According to GGA-PBEsol, ordered Sn0.2Si0.8 in Cm, monoclinic (-1.2% isotropic strain within the (001) plane) has an energy relative to the unstrained cell of 3.490 meV/atom and a mean in-plane stress, positive in tension of -2.107 GPa.
According to GGA-PBEsol, cubic rubidium cadmium fluoride (shear strain of +2.25% between the [001] and [110] directions) has an energy relative to the unstrained cell of 0.445 meV/atom and a shear stress of 0.371 GPa.
According to Tersoff (force field), quartz (silica) in P3221, trigonal (+3% biaxial strain in (0001), no Poisson relaxation) has an energy relative to the unstrained cell of 12.54 meV/atom and a mean in-plane stress, positive in tension of 4.766 GPa.
At the PET-OMat-S (machine-learned potential) level, Ni5CoO6 in P-3m1, trigonal (+2.4% isotropic strain within the (0001) plane) shows an energy relative to the unstrained cell of 10.30 meV/atom and a mean in-plane stress, positive in tension of 7.338 GPa.
According to rev-vdW-DF2, Co4GeSi3 in R3 (+2.4% shear strain between [0001] and [11-20]) has an energy relative to the unstrained cell of 1.984 meV/atom and a shear stress of 2.360 GPa.
At the r2SCAN meta-GGA level, SnTi2Pb3O9 in P4mm, tetragonal (-2.4% isotropic strain within the (001) plane) (remark: doubtful) shows an energy relative to the unstrained cell of 1.410 meV/atom.
According to GGA-PBE, ordered Hf0.5Zr0.5Se2 in I-4m2, tetragonal (+1.5% uniaxial deformation along [001]) has an energy relative to the unstrained cell of 0.473 meV/atom and a uniaxial stress, positive in tension of 0.395 GPa.
At the GGA-PBEsol level, cubic diamond (carbon) (+4.5% [001] uniaxial strain, lateral dimensions fixed) shows an energy relative to the unstrained cell of 36.06 meV/atom and a uniaxial stress, positive in tension of 45.33 GPa.